Crystal; Symmetry; Case; Method; Remark; Electronic density of states near the Fermi level (within about 0.2 eV) [states/eV per atom]
YInAs2N4; No. 25; keeping the InYAl2N4 lattice; AM05; doubtful; 0.164